Simulation summary

ordered Ga0.4Al0.6As (space group Cm, no. 8) was studied in DFT-PBEsol (remark: doubtful: it relaxed to a cell whose proportions differ from the given one's by over 8%), where its mean electron effective mass equals 0.07 m_e. A sheet of MoW3S8 (space group R3m) (2 layers) was studied in DFT-PBEsol, where its mean electron effective mass equals 0.36 m_e. Y2InAlO6 (space group R3, no. 146) was studied in DFT-PBE, where its mean electron effective mass equals 0.44 m_e. Within PW91, AlInSc2O6 (space group R3, no. 146) is found to have a mean electron effective mass of 0.46 m_e. Within PBE+D3(BJ), PdTa2N3Br3 (space group Cm, no. 8) is found to have a mean electron effective mass of 2.39 m_e. HfZrSn2S8 (space group C2/m, no. 12) was studied in DFT-PBEsol (remark: doubtful: the result may have an error that comes from the set-up or the analysis), where its mean electron effective mass equals 0.28 m_e. Within DFT-r2SCAN, ScAl3O6 (space group Cm, no. 8) (remark: doubtful) is found to have a mean electron effective mass of 1.69 m_e. Within DFT-PBEsol, YAl3F12 (space group Im-3m, no. 229) is found to have a mean electron effective mass of 0.58 m_e. Within DFT-PBEsol, Cs2MnH5F (space group I4mm, no. 107) is found to have a mean electron effective mass of 2.94 m_e. NaLiTaNbO6 (space group R3, no. 146) was studied in PW91 (remark: doubtful), where its mean electron effective mass equals 2.32 m_e. ordered W0.5Mo0.5Te2 (space group Cm, no. 8) was studied in DFT (LDA) (remark: doubtful), where its mean electron effective mass equals 0.53 m_e. LuTaO4 (space group I41/amd) was studied in DFT-PBEsol, where its mean electron effective mass equals 0.52 m_e.